Simulation summary

Formula  System  Functional  Remark  Result
gaseous NHCl  name: chlorohydridonitrogen  ωB97M-V without VV10//ωB97X-D3(BJ)  not checked against measurements  mean static electronic polarizability 3.80 Å³
unsupported 8-cation-layer Hf0.5Zr0.5O2 (112) slab cleaved from the tetragonal P42/nmc phase  bare slab biaxially strained by +3%, Hf and Zr on alternating cation planes, indices based on a 3.6 × 3.6 × 5.2 Å unit cell  LDA on r2SCAN+rVV10 geometries  not checked against measurements; it may have no barrier to the lower form; only metastable  surface energy (mean of both faces, relative to the equally strained crystal) 1.76 J/m2; energy relative to the bulk monoclinic (P21/c) phase without strain 694.9 meV per cation; magnitude of the difference between its faces' vacuum levels 0.00 eV